Calculated properties

formula, system, functional, remark, result
gaseous AsCl2(NEtMe), name: dichloro(ethylmethylamino)arsine, B2GP-PLYP-D3(BJ)//ωB97X-D3(BJ), not checked against measurements, vertical ionization energy 9.06 eV; adiabatic electron affinity 1.29 eV; anion vertical detachment energy 3.03 eV
gaseous IrMe3, name: trimethyliridium, r²SCAN-D4//ωB97X-D3(BJ), not checked against measurements, vertical ionization energy 7.40 eV; adiabatic ionization energy 7.35 eV; adiabatic electron affinity 0.40 eV; anion vertical detachment energy 1.52 eV
gaseous Cr(PF3), name: (trifluorophosphine)chromium, ωB97M-V//ωB97X-D3(BJ), not checked against measurements, vertical ionization energy 6.07 eV; adiabatic ionization energy 5.93 eV; vertical electron affinity 0.48 eV; adiabatic electron affinity 0.82 eV; anion vertical detachment energy 1.00 eV
gaseous TaCl4(OH), name: tetrachloro(hydroxo)tantalum, B2GP-PLYP-D3(BJ)//ωB97X-D3(BJ), not checked against measurements, vertical ionization energy 11.21 eV; adiabatic ionization energy 9.98 eV; vertical electron affinity 1.91 eV; adiabatic electron affinity 2.21 eV; anion vertical detachment energy 2.51 eV
gaseous TaOBr2, name: dibromooxotantalum, PBE0-D3(BJ)//ωB97X-D3(BJ), not checked against measurements, vertical ionization energy 8.93 eV; adiabatic ionization energy 8.44 eV; vertical electron affinity 1.76 eV; adiabatic electron affinity 1.85 eV; anion vertical detachment energy 1.95 eV
gaseous RhMe3, name: trimethylrhodium, CCSD(T)//ωB97X-D3(BJ), not checked against measurements, vertical ionization energy 8.05 eV; adiabatic ionization energy 7.89 eV; adiabatic electron affinity 0.42 eV; anion vertical detachment energy 1.77 eV
gaseous ZnCl2(NMe3), name: dichloro(trimethylamine)zinc, r²SCAN-D4//ωB97X-D3(BJ), not checked against measurements, vertical ionization energy 9.41 eV; adiabatic ionization energy (the cation is in loosely held pieces) 8.28 eV; adiabatic electron affinity 0.55 eV; anion vertical detachment energy 1.76 eV
gaseous ZnEt(SMe), name: ethyl(methanethiolato)zinc, CCSD(T)//ωB97X-D3(BJ), not checked against measurements, vertical ionization energy 8.70 eV; adiabatic ionization energy 8.53 eV; adiabatic electron affinity 0.02 eV; anion vertical detachment energy 0.97 eV
gaseous HCO, name: formyl radical, r²SCAN-D4//ωB97X-D3(BJ), not checked against measurements, vertical ionization energy 9.65 eV; adiabatic electron affinity 0.22 eV; anion vertical detachment energy 0.49 eV
gaseous W(NtBu)2, name: bis(tert-butylimido)tungsten, r²SCAN-D4//ωB97X-D3(BJ), not checked against measurements, vertical ionization energy 6.46 eV; adiabatic ionization energy 6.43 eV; vertical electron affinity 1.04 eV; adiabatic electron affinity 1.26 eV; anion vertical detachment energy 1.44 eV
gaseous GaCl(PH3), name: chloro(phosphine)gallium, B2GP-PLYP-D3(BJ)//ωB97X-D3(BJ), not checked against measurements, vertical ionization energy 9.06 eV; adiabatic ionization energy 8.22 eV; vertical electron affinity 0.02 eV; adiabatic electron affinity 0.15 eV; anion vertical detachment energy 0.29 eV
gaseous NbF5(NH3), name: amminepentafluoroniobium, ωB97M-V//ωB97X-D3(BJ), not checked against measurements, vertical ionization energy 13.33 eV; adiabatic ionization energy (the cation is in loosely held pieces) 10.58 eV; vertical electron affinity 0.56 eV; adiabatic electron affinity 1.40 eV; anion vertical detachment energy 2.08 eV
gaseous SbO(OH)2, name: dihydroxooxoantimony, r²SCAN-D4//ωB97X-D3(BJ), not checked against measurements, vertical ionization energy 10.23 eV; adiabatic ionization energy (the cation is rearranged) 9.28 eV; vertical electron affinity 2.83 eV; adiabatic electron affinity 3.25 eV; anion vertical detachment energy 3.45 eV
gaseous [LiBr]2, name: lithium bromide dimer, r²SCAN-D4//ωB97X-D3(BJ), not checked against measurements, vertical ionization energy 9.44 eV; adiabatic ionization energy 8.70 eV; vertical electron affinity 0.21 eV; adiabatic electron affinity (the anion is rearranged) 0.27 eV; anion vertical detachment energy (the anion is rearranged) 1.48 eV
gaseous InMe2(Me-amd), "name: (N,N'-dimethylacetamidinato)dimethylindium", r²SCAN-D4//ωB97X-D3(BJ), not checked against measurements, vertical ionization energy 7.31 eV; adiabatic ionization energy 6.95 eV
gaseous BiF4, name: bismuth tetrafluoride, CCSD(T)//ωB97X-D3(BJ), not checked against measurements, vertical ionization energy 11.19 eV; adiabatic ionization energy 10.83 eV; vertical electron affinity 4.46 eV; adiabatic electron affinity 5.42 eV; anion vertical detachment energy 5.94 eV
gaseous TeH(OSiMe3), name: hydrido(trimethylsiloxo)tellurium, r²SCAN-D4//ωB97X-D3(BJ), not checked against measurements, vertical ionization energy 8.17 eV; adiabatic ionization energy 7.83 eV; adiabatic electron affinity 1.22 eV; anion vertical detachment energy 2.36 eV
gaseous RhHCl, name: chlorohydridorhodium, B2GP-PLYP-D3(BJ)//ωB97X-D3(BJ), not checked against measurements, vertical ionization energy 9.39 eV; adiabatic ionization energy (the cation is rearranged) 7.96 eV; adiabatic electron affinity 2.19 eV
gaseous MgCp(NHMe), name: (cyclopentadienyl)(methylamido)magnesium, PBE0-D3(BJ)//ωB97X-D3(BJ), not checked against measurements, vertical ionization energy 7.38 eV; adiabatic ionization energy 7.16 eV
gaseous SiBrI2, name: bromodiiodosilyl radical, B2GP-PLYP-D3(BJ)//ωB97X-D3(BJ), not checked against measurements, vertical ionization energy 8.12 eV; vertical electron affinity 2.20 eV; adiabatic electron affinity 3.13 eV; anion vertical detachment energy 3.63 eV
gaseous Rh(OAc)2, name: bis(acetato)rhodium, ωB97M-V//ωB97X-D3(BJ), not checked against measurements, vertical ionization energy 8.98 eV; vertical electron affinity 1.51 eV; adiabatic electron affinity 1.69 eV; anion vertical detachment energy 1.83 eV
gaseous CuI2, name: copper diiodide, r²SCAN-D4//ωB97X-D3(BJ), "the double hybrid and the other functionals disagree; includes a large, rough spin-orbit shift", vertical ionization energy 8.82 eV
gaseous SO2Cl2, name: sulfuryl chloride, PBE0-D3(BJ)//ωB97X-D3(BJ), not checked against measurements, vertical ionization energy 12.04 eV; adiabatic ionization energy 11.65 eV; vertical electron affinity 0.96 eV; anion vertical detachment energy 4.38 eV
gaseous NbI5, name: niobium pentaiodide, r²SCAN-D4//ωB97X-D3(BJ), "not checked against measurements; includes a large, rough spin-orbit shift", vertical ionization energy 8.19 eV
gaseous AgS, name: silver monosulfide, r²SCAN-D4//ωB97X-D3(BJ), not checked against measurements, vertical ionization energy 8.49 eV; adiabatic ionization energy 8.49 eV; vertical electron affinity 1.96 eV; adiabatic electron affinity 1.98 eV; anion vertical detachment energy 1.98 eV
gaseous MgBr(NH2), name: amidobromomagnesium, B2GP-PLYP-D3(BJ)//ωB97X-D3(BJ), not checked against measurements, vertical ionization energy 9.14 eV; adiabatic ionization energy 8.87 eV; vertical electron affinity 0.19 eV; adiabatic electron affinity 0.66 eV; anion vertical detachment energy 1.38 eV
gaseous Mo(C2H4)(CO)4, name: tetracarbonyl(ethylene)molybdenum, r²SCAN-D4//ωB97X-D3(BJ), not checked against measurements, vertical ionization energy 8.09 eV; adiabatic ionization energy 7.94 eV; vertical electron affinity 1.21 eV; adiabatic electron affinity 1.78 eV; anion vertical detachment energy 2.15 eV
gaseous PO2(OH), name: hydroxodioxophosphorus, B2GP-PLYP-D3(BJ)//ωB97X-D3(BJ), not checked against measurements, vertical ionization energy 12.57 eV; adiabatic ionization energy 12.03 eV; vertical electron affinity 0.29 eV; adiabatic electron affinity 1.33 eV; anion vertical detachment energy 2.61 eV
gaseous SnF2, name: tin difluoride, PBE0-D3(BJ)//ωB97X-D3(BJ), not checked against measurements, vertical ionization energy 11.17 eV; adiabatic ionization energy 10.95 eV; vertical electron affinity 0.99 eV; adiabatic electron affinity 1.13 eV; anion vertical detachment energy 1.24 eV
gaseous B(OH2), name: aquaboron, r²SCAN-D4//ωB97X-D3(BJ), not checked against measurements; the neutral has a lower form, vertical ionization energy 6.77 eV; adiabatic ionization energy 6.50 eV; adiabatic electron affinity (the anion is in loosely held pieces) 5.62 eV
gaseous iPrCp, name: isopropylcyclopentadienyl radical, PBE0-D3(BJ)//ωB97X-D3(BJ), not checked against measurements, vertical ionization energy 7.83 eV; adiabatic ionization energy (the cation is rearranged) 7.00 eV; vertical electron affinity 1.44 eV; anion vertical detachment energy 1.84 eV
gaseous WCl3(OH), name: trichloro(hydroxo)tungsten, r²SCAN-D4//ωB97X-D3(BJ), not checked against measurements, vertical ionization energy 7.86 eV; adiabatic ionization energy 7.46 eV; vertical electron affinity 0.97 eV; adiabatic electron affinity 1.91 eV; anion vertical detachment energy 2.73 eV